Task: estimate the PBEsol, Reuss's bound at 300 K result for Rh4BaSb12 (space group Im-3).
Answer: Reuss bulk modulus at 300 K by PBEsol 91.4 GPa

Task: estimate the r²SCAN result for SrTeO3 (space group P2_1/m) (remark: without LO-TO splitting).
Answer: highest zone-center phonon frequency 753 cm⁻¹

Q: What does r²SCAN+rVV10 give for PdSeF (space group P4_2/mmc)?
A: The net magnetic moment is 0.00 μB per atom.

Task: estimate the r²SCAN+rVV10 result for anti-Ruddlesden–Popper Ba4As2O.
Answer: formation energy -1.80 eV per atom

Q: What does GGA-PBE give for ZnRh2Cr (space group Fm-3m)?
A: The formation energy is -0.23 eV per atom.

Q: What does HSE give for Hg3Ge2O5 (space group C2)?
A: The computed band gap is 1.43 eV.

Q: What does r²SCAN, of the electrons alone, at long wavelengths give for VZnKO4 (space group I-4)?
A: The refractive index is 1.705 and the birefringence is 0.005.

Task: estimate the LDA result for MgP2O6 (space group C2) (compare: structure).
Answer: volume in LDA 12.85 Å³ per atom and formation energy in LDA -2.664 eV per atom